Simulation summary

Q: What does DFT (r2SCAN) give for Zr2Ir2Sn (P4/mbm)?
A: The V$_{zz}$(Zr) is 11.1 ×10²¹ V/m², the Zr-site field-gradient asymmetry parameter is 0.53, the absolute value of the nuclear quadrupole coupling constant of zirconium is 47.2 MHz, the position of the highest-frequency peak in the zirconium NQR spectrum is 13.5 MHz, the V$_{zz}$(Sn) is 6.98 ×10²¹ V/m² and the Sn-site field-gradient asymmetry parameter is 0.00.